* amorphous SiO₂ film surface with an areal OH density of 4.1/nm², MoO2Cl2 adsorbed on a full inhibitor layer of CF3COOH (bound by CF3COOH + OH* → C2O2F3* + H2O; 3.4 per nm²), less one molecule per cell,, 1.45 nm² cell: transition-state theory on HSE06-D3(BJ)//r2SCAN+rVV10 (remark: not checked against measurements; one patch of a glass that a learned potential made; the slab has a lower form; with estimated vibrations) Arrhenius activation energy of molecular desorption (400 °C) 0.62 eV, log10 of the rate constant of molecular desorption in s⁻¹ (250 °C) 10.4, log10 of the rate constant of molecular desorption in s⁻¹ (400 °C) 11.8, log10 of the rate constant of molecular desorption in s⁻¹ (550 °C) 12.6
* clean (0001) surface of ruthenium, reaction AlCl3 → AlCl2* + Cl*, 1.01 nm² cell: RPBE//r2SCAN+rVV10 (remark: r2SCAN+rVV10 missed its lab check on barriers) activation barrier (from the adsorbed state) 0.07 eV, transition-state energy (relative to the separated reactants) -1.04 eV
* clean m-ZrO₂(1̄11), surface Zr atom (bonded to 6 O, and to O of the adsorbate; 1.3 Å below the adsorbate-free surface's top heavy atom; one of 2 alike) beside reacted HCOOH (split into CHO2 (on Zr) and H (on O)), coverage 0.75 per nm²: r2SCAN+rVV10 (remark: other products may be lower) shortest bond length Zr-O 2.06 Å, longest bond length Zr-O 2.24 Å, bond length Zr-O (to the adsorbate) 2.20 Å
* amorphous HfO2 with 6.7 OH per nm², reaction [C5H7O2]* + Ru(EtCp)2 → EtCp* + [C5H7O2]Ru(EtCp)* (Ru(EtCp)2 = bis(ethylcyclopentadienyl)ruthenium) at a full inhibitor layer of acetylacetone (enol) (bound by Hacac + OH* → C5H7O2* + H2O; 3.3 per nm²), less one molecule per cell,, 1.19 nm² cell, gas at 10 Pa: transition-state theory on rev-vdW-DF2//r2SCAN+rVV10 (remark: not checked against measurements; crowded by its periodic images; from a constrained structure, not a true saddle; one patch of a glass that a learned potential made; with estimated vibrations) log10 of the rate constant of the reaction from the adsorbed state in s⁻¹ (250 °C) -35.7
* the gas-phase dissociative electron attachment e⁻ + BClI2 → BI2⁻ + Cl: CCSD(T)//ωB97X-D3(BJ) (remark: not checked against measurements) thermochemical threshold energy at 0 K 2.91 eV
* adlayer of atomic N on Mo/N-terminated β-Mo2N(001), 1.08 nm² cell: rev-vdW-DF2 (remark: not checked against measurements; the surface itself rearranges; a forced packing, past saturation) mean formation energy per adsorbate (17.6 per nm², against N2(g)) -0.14 eV
* clean (100) surface of silicon with buckled dimers in a p(2×2) arrangement, one impact of a neutral 50 eV Ar atom, incident along the normal, aimed at a point 0.1 Å from the middle of the widest gap between the top atoms, on a line that passes 2.00 Å from Si 1.4 Å below the top and 0.10 Å from Si 2.7 Å below the top, slab at 0 K, depths below the host's highest atom, negative above it: r2SCAN molecular dynamics (remark: the slab is thin for this impact; one trajectory, not a mean) depth of the projectile (at 26.6 fs) 1.55 Å, depth of the projectile (at 29.8 fs) 1.74 Å, depth of the projectile (at 177.4 fs) 3.76 Å, depth of the projectile (at 345.4 fs) 2.40 Å, depth of the projectile (at 495.4 fs) 0.57 Å, depth of the projectile (at 609.4 fs) -1.95 Å
* amorphous InGaZnO4, O atom (bonded to 1 Ga and 2 Zn; 3.93 Å from the defect) at interstitial H (charge +1; as a hydroxyl; nearest metals Zn at 2.3 Å, Zn at 2.3 Å, Zn at 2.5 Å, In at 2.6 Å and Ga at 2.9 Å): r²SCAN (remark: not checked against measurements; a learned potential made the glass; without the cell's charged background, about 0.2 eV higher per unit of positive charge; with the core hole its sign may differ) initial-state O 1s binding-energy shift (relative to its element's mean in the defect-free film) 0.55 eV, initial-state O 1s binding-energy shift (relative to the same atom without the defect) 0.18 eV
* a free-standing (11-20) film of 10 cation layers cut from α (corundum, R-3c) Al2O3, indexed on a 4.8 × 4.8 × 13.0 Å cell, bare: r2SCAN+rVV10 (remark: not checked against measurements) surface stress along the cell's 5.12 Å edge (positive if tensile) 0.41 N/m, surface stress perpendicular to the cell's 5.12 Å edge (positive if tensile) 3.22 N/m, magnitude of the shear surface stress along the cell's 5.12 Å edge 1.26 N/m
* H-saturated Si₀.₅Ge₀.₅(100)-(2×1) with one H per dimerized surface atom, band of the Si-Si stretch of Si bonded to three C and Si (mixed with the motion of the slab's own bonds; one mode per cell) at the reacting site after the step Si-H* + SiMe3(NMe2) → Si-SiMe3* + HNMe2, 1.2 nm² cell: GGA-PBEsol (remark: not checked against measurements; one random arrangement of the alloy; the product may have lower forms) infrared intensity (per cell, field normal to the surface) 0.0 km/mol
* Al solute at the Σ17 (530)[001] symmetrical tilt GB in bcc Mo, one solute atom per 0.87 nm²: r²SCAN (remark: this method missed its lab check) segregation energy from a substitutional site in bulk Mo (negative if bound) (most stable site) -0.16 eV
* YVB4 (Pbam), r2SCAN structure, axes c < a < b: PBEsol + Boltzmann transport with a constant relaxation time (remark: the same calculation in r2SCAN missed its lab check on Hall coefficients for a constant mean free path; so anisotropic that a polycrystal's value can lie far from the mean) ordinary weak-field Hall coefficient at 295 K (negative if electron-like) (field along a) -31.6 ×10⁻¹⁰ m³/C, ordinary weak-field Hall coefficient at 295 K (negative if electron-like) (field along b) -24.1 ×10⁻¹⁰ m³/C, ordinary weak-field Hall coefficient at 295 K (negative if electron-like) (field along c) 16.6 ×10⁻¹⁰ m³/C, ordinary weak-field Hall coefficient at 295 K (negative if electron-like) (averaged over directions) -13.0 ×10⁻¹⁰ m³/C
* gaseous SiEt3⁻, singlet, anion of: triethylsilicon: ωB97X-D3(BJ) Si-C distance (center to ligand) 1.953 Å, C-Si-C angle 98 degrees
* MgCl₂(101̄4) facet, reaction Mg* + Cl* + HBr(g) → MgBr* + HCl(g) at a top Mg atom (originally bonded to 5 Cl), 1.56 nm² cell: ωB97M-V//r2SCAN+rVV10 (remark: not checked against measurements) reaction energy of the ligand's uptake -0.03 eV
* rutile TiO2 with 1 Si for Ti in 8 formula units, (101) film clamped to the lattice of RuO2, space group P-1: r2SCAN+rVV10 (remark: not checked against measurements) effective coordination number of Si 5.9, largest displacement of Si from its ideal site 0.00 Å, largest displacement of O from its ideal site 0.16 Å
* gaseous methoxo(methyl)bis(methylcyclopentadienyl)zirconium (Zr(MeCp)2Me(OMe)), C atom (bonded to H, 2 C and Zr; C-C 1.41 to 1.42 Å, C-Zr 2.56 Å; one of 4 alike), isolated molecule: RPBE ΔSCF on r2SCAN+rVV10 geometries (remark: its lab check passed, but lacked some of these elements) core-level C 1s binding energy (from the vacuum level, calibrated to one measured line) 289.65 eV, core-level C 1s binding-energy shift (relative to C bonded to 4 H in gaseous CH4) -1.19 eV
* surface reaction NH₂* + O* ⟶ NH* + OH* on the Al/Ir-terminated IrAl(110) slab: rev-vdW-DF2 N-H distance in the transition state (breaking bond) 1.31 Å, H-O distance in the transition state (forming bond) 1.20 Å, magnitude of the transition state's imaginary frequency (rigid slab) 1135 cm-1, net Bader charge on the adsorbate in the transition state -1.73 e, zero-point correction to the forward barrier -0.14 eV
* Al₂Au (Fm3̄m, #225), point defect Al_Au: r²SCAN relaxation volume (192-site supercell) 2.7 Å³, distance from the defect atom to the nearest Al atom 2.66 Å
* MFM capacitor at V = 0 (film: Pca21 Hf₀.₅Zr₀.₅O₂ (001), both electrodes: W (110)), 8 cation planes thick, ordered alloy, bcc W strained to fit the film, abrupt single-domain model, polarization counted from cubic fluorite, with 1/2 O removed for each outermost cation at its top interface, polarized toward the top interface, planes counted from the interface that the polarization points away from: r2SCAN+rVV10 (remark: not checked against measurements) out-of-plane polar cation-anion offset in cation plane 2 0.26 Å, out-of-plane polar cation-anion offset in cation plane 3 0.27 Å, out-of-plane polar cation-anion offset in cation plane 4 0.27 Å, out-of-plane polar cation-anion offset in cation plane 5 0.28 Å, out-of-plane polar cation-anion offset in cation plane 6 0.28 Å, out-of-plane polar cation-anion offset in cation plane 7 0.28 Å
* the aqueous cleavage of the Si-Si bond of SiH(SiH3)2-SiH3 (a cluster model of silicon) by water (helped by ethylenediamine), 3 further explicit waters, etchant at 1 mol/L, associative path: ωB97M-V/C-PCM//B3LYP-D4 (remark: this method missed its lab check; the change with temperature is unreliable) log10 of the Eyring rate per bond in s⁻¹ (80 °C, 1 mol/L of etchant) -0.8
* the gas-phase dissociative ionization e⁻ + GaF3(py) → GaF3 + pyridine⁺ + 2 e⁻, py: pyridine: ωB97M-V//ωB97X-D3(BJ) (remark: not checked against measurements) thermochemical threshold energy at 0 K 10.84 eV
* near-interface Ge dangling-bond defect backed by one Ge and two Si at SiO₂ on relaxed Si₀.₅Ge₀.₅(001), 0.5 Å into the Si0.5Ge0.5 from interface 2, total charge 0, reaction: Ge• + H2 → Ge-H + H: HSE (remark: one path at one site in one model; the released atom ends up bonded, not free; the reactants have a lower arrangement; this method missed its lab check) forward barrier 0.32 eV, reaction energy (final less initial state) -0.69 eV
* SiBrCl₃_ad → SiBrCl₂_ad + Cl_ad on the (010) facet of ScSi terminated by both Sc and Si (axis lengths c < a < b): RPBE//rev-vdW-DF2 (remark: it probably has a faster way to split; no saddle, as the path falls straight to the products; a reactant or product has no intact minimum) energy of the proposed path's top relative to the gas-phase reactant 0.03 eV
* clean (100) surface of copper, aniline adsorbed, 1.01 nm² cell: RPBE//r2SCAN+rVV10 (remark: not checked against measurements) molecular adsorption energy (negative if bound) 0.77 eV
* Ruddlesden-Popper Ba4Hf3O10, stress-free, space group I4/mmm, the ideal Ruddlesden-Popper cell's axes a ≤ b: GGA-PBEsol (remark: the same calculation in r2SCAN+rVV10 missed its lab check; its symmetry isn't settled) soft-mode frequency along a 99 cm-1, soft-mode frequency along b 99 cm-1, soft-mode frequency along c 114 cm-1, soft-mode share of the ionic permittivity along a 0.22, soft-mode share of the ionic permittivity along b 0.22, soft-mode share of the ionic permittivity along c 0.16
* free-standing (100)-cut membrane of rutile-structured TiO₂ (P42/mnm) comprising 6 cationic layers, 2×2 cell, with 1 × (O replaced by 2 F) on each face per 54 Å² cell: r2SCAN+rVV10 (remark: not checked against measurements) polar displacement of the cations relative to the anions in the film's middle (in-plane magnitude) 0.045 Å, polar displacement of the cations relative to the anions in the film's middle (out-of-plane magnitude) 0.000 Å
* OH adsorbed on a free monolayer of MoS2, with one top S in 16 missing, coverage 0.72 per nm², intact: RPBE-D3//r2SCAN+rVV10 (remark: not checked against measurements) adsorption energy (negative if bound) -3.37 eV
* Σ19 (331)[1-10] symmetric tilt grain boundary in rock-salt TiN: RPBE (remark: not checked against measurements) grain boundary energy 1.956 J/m²
* hydroxylated wurtzite ZnO(0001), with 5.6 bridging OH per nm², surface O atom (bonded to H and 2 Zn; donating an H bond to O; 0.1 Å above the adsorbate-free surface's top heavy atom) beside intact adsorbed MeOH, coverage 0.92 per nm²: r2SCAN+rVV10 (remark: the slab has an unscreened polarization field; a bond of the surface opens) bond length O-H 0.97 Å, bond length O-Zn 2.04 Å, hydrogen-bond length from H to its acceptor (donated to O) 2.14 Å
* amorphous In-Ga oxide (In:Ga = 3:1), O atom (neighbours Ga at 1.80 Å (which has 3 O), In at 2.20 Å (6 O), In at 2.22 Å (6 O); 2.91 Å from the defect) at an O vacancy (charge +1; the missing O was bonded to 1 In and 2 Ga; nearest metals Ga at 1.7 Å, In at 2.1 Å, Ga at 2.4 Å, Ga at 2.7 Å and Ga at 3.5 Å): LAK on r2SCAN geometries (remark: a learned potential made the glass; this form is never the stable one in HSE06) net s spin on the atom (in its PAW sphere) 0.006 electrons, net p spin on the atom (in its PAW sphere) 0.111 electrons
* amorphous Si3N4 with 4.3 NH2 and 4.3 NH per nm², reaction Mo(CO)6 → MoC6O6(NH2)* (in which the surface's Si-N bond parts, with what it took from the surface in brackets) at a full inhibitor layer of butylamine (bound by BuNH2 → C4H11N*; 1.7 per nm²), 1.16 nm² cell: r2SCAN+rVV10 (remark: not checked against measurements; its edge-sharing tetrahedra may be unusually reactive; one patch of a glass that a learned potential made; the slab has a lower form) transition-state energy (relative to the separated reactants) 0.42 eV, activation barrier (from the adsorbed state) 1.01 eV, shift of the transition-state energy by the inhibitor (inhibited less uninhibited surface, each at its best site) -0.57 eV, reaction energy (from the separated reactants to the adsorbed products) -0.74 eV
* monoclinic As2Se3 (P21/c), interstitial Cu: DD-RSH-CAM (remark: a lower state may be missing; a charge may not be stable; this method missed its lab check) highest stable charge 2 e